{"compound": "LaNi4As3", "space_group": "P4/mmm", "method": "r²SCAN", "single-crystal elastic constant C11 [GPa]": 204, "single-crystal elastic constant C12 [GPa]": 81.7, "single-crystal elastic constant C13 [GPa]": 98.8, "single-crystal elastic constant C33 [GPa]": 87.1, "single-crystal elastic constant C44 [GPa]": 45.0, "single-crystal elastic constant C66 [GPa]": 26.8}
{"compound": "AuV2S4", "space_group": "Imm2", "method": "r²SCAN", "single-crystal elastic constant C44 [GPa]": 8.5, "single-crystal elastic constant C55 [GPa]": 50.9, "single-crystal elastic constant C66 [GPa]": 12.4}
{"compound": "ZnWO4", "space_group": "P2_1/c", "method": "r²SCAN", "single-crystal elastic constant C46 [GPa]": -55.5}
{"compound": "Ni2InGeO6", "space_group": "P1", "method": "r²SCAN+U", "single-crystal elastic constant C24 [GPa]": 2.6, "single-crystal elastic constant C25 [GPa]": -18.6, "single-crystal elastic constant C26 [GPa]": -2.9, "single-crystal elastic constant C34 [GPa]": 1.9, "single-crystal elastic constant C35 [GPa]": -6.0, "single-crystal elastic constant C36 [GPa]": 2.8}
{"compound": "K2PbNi(NO2)6", "space_group": "Fm-3", "method": "r²SCAN+U", "single-crystal elastic constant C11 [GPa]": 83.7, "single-crystal elastic constant C12 [GPa]": 14.8, "single-crystal elastic constant C44 [GPa]": 9.7}
{"compound": "Ni7Ge8", "space_group": "P2/m", "method": "r²SCAN", "single-crystal elastic constant C44 [GPa]": 75.0, "single-crystal elastic constant C55 [GPa]": 57.8, "single-crystal elastic constant C66 [GPa]": 77.1, "single-crystal elastic constant C15 [GPa]": 11.9, "single-crystal elastic constant C25 [GPa]": -8.1, "single-crystal elastic constant C35 [GPa]": 25.1}
{"compound": "ordered SrAu2In0.5Ga1.5", "space_group": "P-4m2", "method": "r²SCAN", "single-crystal elastic constant C11 [GPa]": 110, "single-crystal elastic constant C12 [GPa]": 41.2, "single-crystal elastic constant C13 [GPa]": 66.6, "single-crystal elastic constant C33 [GPa]": 111, "single-crystal elastic constant C44 [GPa]": 27.2, "single-crystal elastic constant C66 [GPa]": 19.7}
{"compound": "Fe2RhAu", "space_group": "P4/mmm", "method": "r²SCAN", "single-crystal elastic constant C11 [GPa]": 240, "single-crystal elastic constant C12 [GPa]": 173, "single-crystal elastic constant C13 [GPa]": 149, "single-crystal elastic constant C33 [GPa]": 269, "single-crystal elastic constant C44 [GPa]": 97.8, "single-crystal elastic constant C66 [GPa]": 116}